Compound; Space group; Case; Functional; Remark; WF [eV]
Hf2IrPd; Cmcm; (010) slab, 9.6 Å thick film; r²SCAN+SOC; -; 3.8
CaY2Ru; -; (110) slab, approximately 10 Å thick, indexed in the unit cell of the ordered structure; rev-vdW-DF2; -; 3.2
Sr2Ni3; Cmce; (110) surface, 4.5 Å film; LDA; doubtful; 0.9
Ti3Cu4Si2; P-62m; (10-10) slab, 10.5 Å thick film; PBEsol; -; 3.7
Ti3Mo3Al2; R32; (10-10) surface, 10.2 Å film; PBEsol; -; 4.0
Ti2Rh6B; Fm-3m; (111) surface, 18.0 Å film; r²SCAN+rVV10; -; 5.3
IrGeSe; -; (001) slab, around 14 Å in thickness, indices relative to the ordered structure's axes, outermost Se exchanged for Te; N12; -; 4.3
TaMnTe2; P2_1/c; 2D sheet, 1 monolayer; LDA; -; 4.5
Cr2Al; P-3m1; (10-10) slab, 14.1 Å thick film; r²SCAN; -; 3.9
La5NiTe2; Pbam; (010) slab, 18.8 Å thick film; r²SCAN; -; 2.8
VWTaC3; P3m1; (11-20) slab, 9.2 Å thick film; SG4; -; 4.1
IrNi3; P4/mmm; (110) slab, 7.3 Å thick film; r²SCAN; -; 5.0